Computed values

cubic Tl2Ba2O3 (I213, cubic) / r2SCAN, at 300 K with vibrations / volume at 300 K with vibrations by r2SCAN 21.54 Å³ per atom
monoclinic Nd3Gd(BO3)4 (Pm, monoclinic) / r2SCAN, at 300 K with vibrations / volume at 300 K with vibrations by r2SCAN 11.77 Å³ per atom
hexagonal strontium hydride fluoride (P-62m, hexagonal) / r2SCAN, at 300 K with vibrations / volume at 300 K with vibrations by r2SCAN 15.46 Å³ per atom
cubic LaEu3Pd4 (Im-3m, cubic) / r2SCAN, at 300 K with vibrations / volume at 300 K with vibrations by r2SCAN 24.02 Å³ per atom